First-principles data

| Compound | Space group | System | Functional | Remark | E_vac − E_VBM [eV] |
|---|---|---|---|---|---|
| CdGaAsS | R3m, rhombohedral | (11-20) facet, 12.1 Å thick | LDA | - | 5.6 |
| rock salt RaO | - | (1 1 0) facet, 10.0 Å thick | N12-SX | - | 2.8 |
| In3Ga3STe5 | - | neutral V_Ga (next to 1 In and 3 Te) in a sheet, cell size N_atoms = 60 | r2SCAN | doubtful | 5.3 |
| ScBr2I | C2/m, monoclinic | 2D sheet, layer count 2 | optPBE-vdW | - | 6.9 |
| CsAlSe2 | C2/c | (001) surface, 11.1 Å film | HSEsol | - | 5.8 |
| Ba2In2O5 | C2/m, monoclinic | (0 0 1) facet, 5.9 Å thick | PBEsol | - | 5.1 |
| NaO4I | C2/c | (001) surface, 5.9 Å film | revTPSS | - | 8.3 |
| Cu2CdGeSeTe3 | Cm | (010) surface, 12.8 Å film | N12 | - | 4.7 |
| Bi3SbSe6 | P2_1/m, monoclinic | (0 1 0) facet, 6.1 Å thick | HSE06 | doubtful: the cells may differ in a second way, such as a distortion that only some of them made, so their differences needn't come from the stated change | 5.5 |
| SrScCuTe3 | P21/m | (010) surface, 4.2 Å film | HSEsol | - | 5.9 |
| Ba2GeO4 | I4/mmm | (001) surface, 6.5 Å film | PBEsol | - | 3.1 |
| Pb2HgS2I2 | C2/m, monoclinic | (0 1 0) facet, 4.4 Å thick | r2SCAN | - | 6.1 |